Calculations on monoclinic Hf₅Ta₂N₁₀(100) surface [C2/m] with r²SCAN (remark: may be polar) yield a surface energy per unit area of 2.19 J/m2.

With r²SCAN, we obtain for cubic Ti₆PdAu [F4₁32] (remark: the magnetic order is undecided) a largest atomic magnetic moment of 0.30 μ_B, a μ_0M_s of 0.00 T, a modulus of the electron spin polarization P(E_F) of 0.00 % and an E(lowest non-FM order) − E(FM) of -4 meV per magnetic atom.